First-principles data

When a surface Hf atom (bonded to 5 O and N, and to N of the adsorbate; 1.2 Å below the adsorbate-free surface's top heavy atom) beside reacted Sn(NMe2)4 (turned into C8H25N4Sn (with H from the slab, on Hf and N)) on aminated monoclinic HfO2(001), with 3.8 bridging NH2 and 3.8 bridging OH per nm² (coverage 0.95 per nm²) is calculated with r2SCAN ΔSCF on r2SCAN+rVV10 geometries (remark: its lab check passed, but had no case like this; the surface is metastable, as it has a lower form; its calibration, in a metal, may not carry over; other products may be lower; less sure for a transition metal in a compound), the Hf 4f7/2 BE (vs. E$_{vac}$ of the adsorbate-free surface, one-point calibration to experiment) is 20.75 eV.